Calculated properties

formula, system, theory, remark, result
reaction Al(CH3CH(CH2)CH3)(acac)* → Al(CH3CH(CH2)CH3)* + acac* on Al-terminated θ-CuAl2(001), acac: acetylacetonate, harmonic transition-state theory on optB88-vdW//rev-vdW-DF2, the same calculation in rev-vdW-DF2 missed its lab check on barriers; DFT didn't follow the whole path, log₁₀ of the forward rate constant kf (s⁻¹) at 200 °C 3.3; log₁₀ of the forward rate constant kf (s⁻¹) at 300 °C 5.0; log₁₀ of the forward rate constant kf (s⁻¹) at 400 °C 6.2
cyclo[CCHCH(O)CHCH](ads) + O(ads) → cyclo[CCCH(O)CHCH](ads) + OH(ads) on Ir(211), -, harmonic transition-state theory on rev-vdW-DF2, this method missed its lab check on barriers, "lg(kf/s⁻¹) at 200 °C, site-normalised, unit coverages -1.3; lg(kf/s⁻¹) at 300 °C, site-normalised, unit coverages 1.2; lg(kf/s⁻¹) at 400 °C, site-normalised, unit coverages 3.0; log10 of the reverse rate constant in s⁻¹ at 300 °C, per site at unit coverages 0.7"
I abstraction from adsorbed cyclo[CH(SiI)CHCHCHCH] giving adsorbed cyclo[CH(Si)CHCHCHCH] and adsorbed I on Ru/Si-terminated CsCl-type RuSi(110), -, harmonic transition-state theory on optB88-vdW//rev-vdW-DF2, "the same calculation in rev-vdW-DF2 missed its lab check on barriers; close to its periodic image, so may depend on the cell's size; the barrier may be far too high, as the path may not begin at the reactant's lowest pose; DFT didn't follow the whole path", "log₁₀ of the forward rate constant kf (s⁻¹) at 200 °C 7.7; log₁₀ of the forward rate constant kf (s⁻¹) at 300 °C 8.5; log₁₀ of the forward rate constant kf (s⁻¹) at 400 °C 9.1; log10 of the reverse rate constant in s⁻¹ at 300 °C, per site at unit coverages 9.5"
the reaction Ru(C6H6)(chd)* + O* → Ru(cyclo[CH2CHCHCHCHCH])(C6H6)* + OH* on Ru(0001) precovered with 5.0 O per nm², "1.59 nm² cell, chd: 1,3-cyclohexadiene", harmonic transition-state theory on RPBE//rev-vdW-DF2, "may be too fast, as any rise to the separated fragments isn't counted", "lg(kf/s⁻¹) at 200 °C, site-normalised, unit coverages 4.7; lg(kf/s⁻¹) at 300 °C, site-normalised, unit coverages 6.2; lg(kf/s⁻¹) at 400 °C, site-normalised, unit coverages 7.3"
the reaction CCHCHCHO* → CCHCHCO* + H* on W(110), -, harmonic transition-state theory on rev-vdW-DF2, this method missed its lab check on barriers, "log₁₀ of the forward rate constant kf (s⁻¹) at 200 °C 10.5; log₁₀ of the forward rate constant kf (s⁻¹) at 300 °C 11.0; log₁₀ of the forward rate constant kf (s⁻¹) at 400 °C 11.3; log10 of the reverse rate constant in s⁻¹ at 300 °C, per site at unit coverages 4.3"
formation of MoCl₃* and N* from MoNCl₃* on the Mo/N-terminated β-Mo₂N(001) slab, -, harmonic transition-state theory on r²SCAN+rVV10//rev-vdW-DF2, "the same calculation in rev-vdW-DF2 missed its lab check on barriers; a lower path, on which other bonds change too, may exist; a much lower path may exist", "log₁₀ of the forward rate constant kf (s⁻¹) at 200 °C -4.8; log₁₀ of the forward rate constant kf (s⁻¹) at 300 °C -1.6; log₁₀ of the forward rate constant kf (s⁻¹) at 400 °C 0.6; log10 of the reverse rate constant in s⁻¹ at 300 °C, per site at unit coverages 2.1"
dissociation of adsorbed Ni(CH₃C(O)CHC(CH₂)O) into Ni* and CH₃C(O)CHC(CH₂)O* on Ni(111), -, harmonic transition-state theory on rev-vdW-DF2, this method missed its lab check on barriers, "log₁₀ of the forward rate constant kf (s⁻¹) at 200 °C 4.1; log₁₀ of the forward rate constant kf (s⁻¹) at 300 °C 5.7; log₁₀ of the forward rate constant kf (s⁻¹) at 400 °C 6.8; log10 of the reverse rate constant in s⁻¹ at 300 °C, per site at unit coverages 10.9"
elementary step HCHO* + * → HCO* + H* on Mo(111), -, harmonic transition-state theory on RPBE//rev-vdW-DF2, -, "log₁₀ of the forward rate constant kf (s⁻¹) at 200 °C 8.6; log₁₀ of the forward rate constant kf (s⁻¹) at 300 °C 9.5; log₁₀ of the forward rate constant kf (s⁻¹) at 400 °C 10.1; log10 of the reverse rate constant in s⁻¹ at 300 °C, per site at unit coverages 8.1; log₁₀ of the surface reaction probability per collision from the gas phase at 300 °C 0.0"